Task: estimate the DFT (r2SCAN) result for neutral manganese on the chromium site (MnCr) in a sheet of CrMnSe4 (36-atom cell).
Answer: work function Φ 5.82 eV

Task: estimate the DFT (r2SCAN) result for CaIn2PbBr6 (space group R3).
Answer: CBM effective mass 1.16 mₑ

Q: What does SevenNet-0 (machine-learned potential) give for NiSnSb2 (space group P3m1, trigonal) (remark: doubtful: it relaxed to a cell whose proportions differ from the given one's by over 8%)?
A: The minimum optical phonon frequency ω_min at the Γ point (imaginary modes negative) is 34.02 1/cm.

Task: estimate the DFT-PBEsol result for Zn substituting for Cu (4-fold site) in La2Cu3AuAs4 (space group C222) (1 in 9).
Answer: density of states within about 0.4 eV of the Fermi energy 0.284 states/eV per atom

Q: What does mBEEF give for the (110) surface of ScPt2Si (space group Cmcm) (3.4 Å film) (remark: doubtful)?
A: The density of states within about 0.2 eV of the Fermi energy is 0.423 states/eV per atom.

Q: What does optB88-vdW give for neutral ruthenium on the scandium site (RuSc) in ScRu2Ge2 (space group I4/mmm, tetragonal) (25-atom cell)?
A: The density of states within about 0.4 eV of the Fermi energy is 0.600 states/eV per atom.

Q: What does DFT-PBEsol give for a neutral iodine vacancy (VI) (site 1 of 2) in KNa2ScI6 (space group R3, rhombohedral) (30-atom cell, from the pure elements)?
A: The E_form is 2.74 eV.

Task: estimate the DFT (r2SCAN) result for boron replacing silicon (BSi) in MgAg2SiSe4 (space group I-42m, tetragonal) (1 in 4).
Answer: cell length a 5.703 Å, c-axis lattice parameter 12.04 Å, average nearest-neighbor distance at the 4-coordinate dopant site 2.084 Å and relative change in volume per atom -2.612 %

Task: estimate the hybrid DFT (HSE06) result for a neutral magnesium vacancy (VMg) in ordered Mg0.2Hg0.8Te (space group R3m, rhombohedral) (40-atom cell).
Answer: calculated widest band gap in the vicinity of the Fermi level 0.343 eV and calculated HOMO-LUMO gap 0.000 eV

Q: What does DFT (r2SCAN) give for cadmium replacing aluminum (CdAl) (next to 6 Al and 8 Ru) in Ru3PtAl4 (space group Pmmm, orthorhombic) (1 in 16)?
A: The cell length a is 3.057 Å, the b-axis length is 4.221 Å, the c-axis lattice parameter is 8.451 Å, the average nearest-neighbor distance at the 14-coordinate dopant site is 2.807 Å and the relative change in volume per atom is 1.460 %.

Q: What does hybrid DFT (HSE06) give for antimony replacing cadmium (SbCd) (site 2 of 2) in MgCd2Hg2Te5 (space group Cm, monoclinic) (1 in 6) (remark: doubtful)?
A: The calculated widest band gap in the vicinity of the Fermi level is 0.830 eV, the cell spin magnetic moment is 0.500 μ_B and the maximum spin magnetic moment on a single atom is 0.194 μ_B.

Task: estimate the rev-vdW-DF2 result for a (100)-oriented surface of WTiSi2 (space group Pmn21, orthorhombic) (7.9 Å film).
Answer: density of states within about 0.2 eV of the Fermi energy 0.760 states/eV per atom